DFT results

interstitial O near the interface of SiO2 on the polar faces of 4H-SiC, 0.6 Å into the amorphous SiO2 from interface 2, the C face, (000-1), of 4H-SiC against SiO2, bonded to 2 Si at charge 0, bonded to 2 Si at charge -2 / DFT (r2SCAN) (remark: one site in one model; shallow levels aren't counted; includes a wider rearrangement of the stack; its rebonding leaves an atom further out short of a bond; the defect moves or rebonds away from this site) / most stable defect charge state at the valence-band edge of 4H-SiC: 0.00 e / thermodynamically stable charge state with the Fermi level at the 4H-SiC CBM: -2 e